gaseous PHCl2, name: dichlorophosphine
functional: binary-encounter-Bethe (BEB) theory on Hartree-Fock orbitals with an ωB97M-V threshold
remark: not checked against measurements
total electron-impact ionization cross section at 100 eV: 9.29 Å²
total electron-impact ionization cross section at 200 eV: 7.10 Å²
total electron-impact ionization cross section at 500 eV: 4.03 Å²
total electron-impact ionization cross section at 1000 eV: 2.41 Å²

CCC(C)O(a) → CCO(a) + C2(a) on the ruthenium (101̄1) surface
functional: harmonic transition-state theory on optB88-vdW//rev-vdW-DF2
remark: the same calculation in rev-vdW-DF2 missed its lab check on barriers
200 °C forward rate constant, log10(k/s⁻¹): 6.7
300 °C forward rate constant, log10(k/s⁻¹): 7.8
400 °C forward rate constant, log10(k/s⁻¹): 8.6
log10 k_b (s⁻¹ per site, unit coverages) at 300 °C: 2.9

gas-phase reaction ZrCl3(NHiPr) → ZrHCl3 + HN=CMe2
functional: ωB97M-V//PBE0-D3(BJ)
remark: not checked against measurements
enthalpy of reaction at 298 K: 211.3 kJ/mol
Gibbs energy change on reaction at 298 K and 1 bar: 159 kJ/mol
Gibbs energy change on reaction at 500 K and 1 bar: 122 kJ/mol
Gibbs energy change on reaction at 700 K and 1 bar: 84 kJ/mol

InGaZnO4 (space group P2/m), Mn on Ga's site, with its cations ordered, net spin 3 μB at charge +1 and 4 μB at charge 0
functional: DD-r2SCAN
remark: such barriers missed their lab check, and real ones can be far lower
electron capture barrier E_b (classical, CCD, initial charge state q = +1): 0.27 eV
non-radiative electron-capture barrier by Marcus theory, starting from charge state +1: 0.39 eV
E_b (Marcus), hole capture, q = 0: 0.00 eV

cuprite Cu₂O, Na in an interstitial position
functional: r²SCAN
remark: a lower state may be missing
number of unpaired electrons in the +1 charge state: 0.0
number of unpaired electrons in the 0 charge state: 1
m_loc(Na), q = 0, PAW-sphere projection: 0.00 μB

gas-phase reaction Zr(N(CH3)2)4 + cyclo[NHSiH2NHSiH2] → Zr(NHSiH2NHSiH2N(CH3)2)(N(CH3)2)3, second reactant: a molecular model of a silazane ring of two Si; surface modeled: silicon nitride
functional: PW6B95-D3(BJ)//ωB97X-D3(BJ)
remark: not checked against measurements; a structure keeps a stray imaginary mode
H(TS) − ΣH(isolated starting reactants) at 298 K for step 2 of 2 on the singlet path: -79.5 kJ/mol

free pair of neutral neon and tungsten atoms, lowest state found, head-on (180° c.m. scattering), c.m. energies
functional: scalar-relativistic Hartree-Fock
remark: not checked against measurements; lacks spin-orbit coupling, which matters here
minimum interatomic separation R_min in a collision at 1 eV: 2.218 Å
minimum interatomic separation R_min in a collision at 3 eV: 1.853 Å
minimum interatomic separation R_min in a collision at 10 eV: 1.508 Å
minimum interatomic separation R_min in a collision at 30 eV: 1.246 Å
minimum interatomic separation R_min in a collision at 100 eV: 0.950 Å
minimum interatomic separation R_min in a collision at 300 eV: 0.720 Å

1-dimethylamino-2-methyl-2-propanol adsorbed on hydroxylated α-Al2O3(0001), with 15.3 bridging OH per nm², molecularly adsorbed at 0.73 per nm²
functional: r2SCAN+rVV10
net Bader charge of the adsorbate: -0.01 e
vacuum-level change caused by the adsorbate: -0.06 eV